DFT results

## C54 TiSi2 [Fddd]
r²SCAN results
energy of formation: -0.5 eV/atom
measured: formation enthalpy = -42.9 kcal/mol, or -0.62 eV/atom (298 K)

## Y2CuGe4O12 [P-1]
r2SCAN+U results
energy of formation: -2.4 eV/atom

## As1 Te3 Zr3 [P2_1/m]
r2SCAN+rVV10 results
energy of formation: -1.1 eV/atom

## Ge3 La1 Ru1 [I4mm]
r²SCAN results
energy of formation: -0.7 eV/atom

## Ni5 V1 [C2/m]
r²SCAN results
energy of formation: -0.1 eV/atom

## Ti5H [Cmmm]
r²SCAN results
energy of formation: -0.1 eV/atom

## Mg4TeS3 [R3m]
r2SCAN+rVV10 results
energy of formation: -1.4 eV/atom

## As7 Dy2 Rh12 [P-3]
r²SCAN results
energy of formation: -0.8 eV/atom

## Ge1 Se2 Sn1 [Pmc2_1]
r2SCAN+rVV10 results
energy of formation: -0.3 eV/atom

## Na1 Pb3 [Pm-3m]
r²SCAN results
energy of formation: -0.2 eV/atom

## Ca1 Cu9 Ga4 [I4/mcm]
r²SCAN results
energy of formation: -0.2 eV/atom

## SrLaTa2O3N3 [R32]
HSE results
energy of formation: -2.3 eV/atom

## Ge1 Hf3 [P4_2/n]
r²SCAN results
energy of formation: -0.5 eV/atom

## As3 Sn4 [R-3m]
r²SCAN results
energy of formation: -0.1 eV/atom

## C2 Co1 Ta4 [Cmcm]
r²SCAN results
energy of formation: -0.6 eV/atom

## O6 Ru1 Sr3 [P2_1/c]
r²SCAN results
energy of formation: -2.3 eV/atom

## Na2Ca3I8 [C2/m]
HSE results
energy of formation: -1.7 eV/atom

## orthorhombic InS
HSEsol results
energy of formation: -0.6 eV/atom
measured: formation enthalpy = -133.9 kJ/mol (298 K)

## O5 Sr2 Zn3 [Immm]
HSE results
energy of formation: -1.9 eV/atom

## V3C2 [R-3m]
r²SCAN results
energy of formation: -0.6 eV/atom

## Co1 Ge1 Ta1 [Pnma]
GGA-PBEsol results
energy of formation: -0.5 eV/atom

## MgZn4Se5 [I-4]
r2SCAN+rVV10 results
energy of formation: -0.9 eV/atom

## Al2 Cu2 S3 Se1 [C2]
r²SCAN results
energy of formation: -0.9 eV/atom

## Co9 Hf2 Zr1 [R-3m]
r²SCAN results
energy of formation: -0.2 eV/atom

## Cs2CuNbTe4 [Fddd]
r2SCAN+rVV10 results
energy of formation: -0.8 eV/atom

## B2 CaCd [Pm-3m]
r²SCAN results
energy of formation: -0.4 eV/atom

## As1 Si1 Ta1 [P4/nmm]
GGA-PBEsol results
energy of formation: -0.6 eV/atom

## Ca2 Hg1 Se4 Zn1 [I-42m]
r2SCAN+rVV10 results
energy of formation: -1.2 eV/atom

## Sr2AlO3F [P4/nmm]
r²SCAN results
energy of formation: -3.4 eV/atom

## Bi3 Pt2 Sn1 [Pm]
r2SCAN+rVV10 results
energy of formation: -0.3 eV/atom

## Mo1 Nb3 S6 Se2 [Imm2]
rev-vdW-DF2 results
energy of formation: -1.0 eV/atom

## In1 Rh1 Sc2 [P4/mmm]
r2SCAN+rVV10 results
energy of formation: -0.8 eV/atom